Simulation summary

[AM05] NbO4Sr2 (I4/mmm, tetragonal), at p = 10 GPa: density of electronic states g(E) within roughly 0.2 eV on either side of the Fermi level = 0.373 states/eV per atom
[r2SCAN] HfMoN4Ti2 (Pmmm, orthorhombic), lattice parameters set to HfZrTi2N4 values: density of electronic states g(E) within roughly 0.2 eV on either side of the Fermi level = 0.444 states/eV per atom
[r2SCAN] AgNi2S4V (P-42m, tetragonal), ε = +2.4% along [110], all other strain components zero: density of electronic states g(E) within roughly 0.2 eV on either side of the Fermi level = 0.487 states/eV per atom, spin polarization around the Fermi energy = -98.04 %, highest spin magnetic moment among all atomic sites = 0.774 μB, energy difference ΔE with respect to the unstrained lattice = 2.102 meV atom⁻¹, stress along the uniaxial loading direction (positive for tension) = 1.509 GPa
[OFR2] AuCu4In (P3m1, trigonal) (remark: doubtful): density of electronic states g(E) within roughly 0.2 eV on either side of the Fermi level = 0.278 states/eV per atom
[r2SCAN] SrAlSi2 (P-3m1) (remark: doubtful): density of electronic states g(E) within roughly 0.2 eV on either side of the Fermi level = 0.182 states/eV per atom
[r2SCAN] Al4PtSi (P4/mmm, tetragonal): density of electronic states g(E) within roughly 0.2 eV on either side of the Fermi level = 0.240 states/eV per atom
[r2SCAN+SOC] Al2CTi6 (P-62m, hexagonal): density of electronic states g(E) within roughly 0.2 eV on either side of the Fermi level = 0.583 states/eV per atom
[LDA] TaCuGa2 (P4/mmm): density of electronic states g(E) within roughly 0.2 eV on either side of the Fermi level = 0.214 states/eV per atom, ⟨vF⟩ = 7.953 10⁵ m/s
[optB88-vdW] Ni2W (Immm, orthorhombic), biaxial ε∥ = -1%, (001) plane: density of electronic states g(E) within roughly 0.2 eV on either side of the Fermi level = 0.591 states/eV per atom, ⟨vF⟩ = 4.209 10⁵ m/s
[HSE12s] GeTa (I4_1md, tetragonal): density of electronic states g(E) within roughly 0.2 eV on either side of the Fermi level = 0.717 states/eV per atom, ⟨vF⟩ = 2.606 10⁵ m/s
[LAK] SiY2 (R-3m, rhombohedral): density of electronic states g(E) within roughly 0.2 eV on either side of the Fermi level = 0.692 states/eV per atom, ⟨vF⟩ = 2.951 10⁵ m/s
[LAK] GePtSi (Imm2, orthorhombic): density of electronic states g(E) within roughly 0.2 eV on either side of the Fermi level = 0.401 states/eV per atom, ⟨vF⟩ = 8.884 10⁵ m/s
[BLYP] Au2AgZn (P4/mmm): density of electronic states g(E) within roughly 0.2 eV on either side of the Fermi level = 0.286 states/eV per atom, ⟨vF⟩ = 10.55 10⁵ m/s
[HISS+SOC] Al3Pt2TiW2 (P4mm, tetragonal): density of electronic states g(E) within roughly 0.2 eV on either side of the Fermi level = 0.279 states/eV per atom
[HISS] PdZnZr4 (P4/mmm, tetragonal): density of electronic states g(E) within roughly 0.2 eV on either side of the Fermi level = 0.494 states/eV per atom
[LDA] PdSbSr (P-6m2, hexagonal), ε = +3% along [1-100], all other strain components zero: density of electronic states g(E) within roughly 0.2 eV on either side of the Fermi level = 0.514 states/eV per atom, ⟨vF⟩ = 5.708 10⁵ m/s, stress along the uniaxial loading direction (positive for tension) = 4.019 GPa
[LDA+U] MgGdPtGe2 (I-4m2): density of electronic states g(E) within roughly 0.2 eV on either side of the Fermi level = 0.201 states/eV per atom, spin polarization around the Fermi energy = -8.94 %, highest spin magnetic moment among all atomic sites = 6.918 μB
[BEEF-vdW] NSnY2 (R-3m, rhombohedral): density of electronic states g(E) within roughly 0.2 eV on either side of the Fermi level = 0.292 states/eV per atom, ⟨vF⟩ = 5.877 10⁵ m/s
[rev-vdW-DF2] Nb5Ta (Cmmm, orthorhombic), lattice parameters set to TaMo5 values: density of electronic states g(E) within roughly 0.2 eV on either side of the Fermi level = 1.261 states/eV per atom
[AM05] AlCa3O (Pm-3m, cubic), +1% strain applied along the [110] axis: density of electronic states g(E) within roughly 0.2 eV on either side of the Fermi level = 0.699 states/eV per atom
[PBEsol] Mo4W5 (P-3m1, trigonal), shear strain of +1.5% between the [1-100] and [0001] directions: density of electronic states g(E) within roughly 0.2 eV on either side of the Fermi level = 0.512 states/eV per atom, energy difference ΔE with respect to the unstrained lattice = 1.754 meV atom⁻¹, shear stress = 2.389 GPa
[PBEsol] Ta2Nb2CN (P-3m1): density of electronic states g(E) within roughly 0.2 eV on either side of the Fermi level = 0.374 states/eV per atom, VRH shear modulus G = 128.3 GPa, Young's modulus (Voigt–Reuss–Hill average) = 331.0 GPa, C11 = 458.9 GPa, C12 = 156.1 GPa, C13 = 166.6 GPa
[SOGGA] B4Ti3 (Immm, orthorhombic): density of electronic states g(E) within roughly 0.2 eV on either side of the Fermi level = 0.342 states/eV per atom
[SOGGA] Ag3Co4Ti (I4/mmm, tetragonal): density of electronic states g(E) within roughly 0.2 eV on either side of the Fermi level = 1.181 states/eV per atom, spin polarization around the Fermi energy = -66.69 %, highest spin magnetic moment among all atomic sites = 1.364 μB
[PBEsol] CoPd3 (I4/mmm): density of electronic states g(E) within roughly 0.2 eV on either side of the Fermi level = 1.119 states/eV per atom, ⟨vF⟩ = 2.960 10⁵ m/s, spin polarization around the Fermi energy = -60.78 %, highest spin magnetic moment among all atomic sites = 2.098 μB; vs measured: CoPd3 (phase not stated): ordered moment 2 μB (for Co, neutron diffraction)
[HSE06] CsCo2P2 (I4/mmm), +0.8% uniaxial strain along [001]: density of electronic states g(E) within roughly 0.2 eV on either side of the Fermi level = 0.189 states/eV per atom, energy difference ΔE with respect to the unstrained lattice = 0.310 meV atom⁻¹, stress along the uniaxial loading direction (positive for tension) = 0.641 GPa
[PBEsol] ordered Hf0.5Ti0.5Ag2Al (P-6m2, hexagonal), lattice parameters set to HfTiPd4Al2 values: density of electronic states g(E) within roughly 0.2 eV on either side of the Fermi level = 0.506 states/eV per atom
[r2SCAN-L] ordered Sn0.5Ge0.4Si0.1 (R3m, rhombohedral): density of electronic states g(E) within roughly 0.2 eV on either side of the Fermi level = 0.119 states/eV per atom
[r2SCAN] CaGeRh3Sn (P-6m2, hexagonal) (remark: doubtful): density of electronic states g(E) within roughly 0.2 eV on either side of the Fermi level = 0.314 states/eV per atom
[r2SCAN] La2AsTe (R-3m), -1% biaxial strain in the (11-20) plane: density of electronic states g(E) within roughly 0.2 eV on either side of the Fermi level = 0.435 states/eV per atom, ⟨vF⟩ = 5.475 10⁵ m/s, energy difference ΔE with respect to the unstrained lattice = 2.388 meV atom⁻¹, average in-plane stress (tensile positive) = -1.219 GPa
[sX-LDA] BaLaZn2Si2 (P-3m1): density of electronic states g(E) within roughly 0.2 eV on either side of the Fermi level = 0.559 states/eV per atom
[r2SCAN+rVV10] CoRuY4 (I422, tetragonal): density of electronic states g(E) within roughly 0.2 eV on either side of the Fermi level = 1.042 states/eV per atom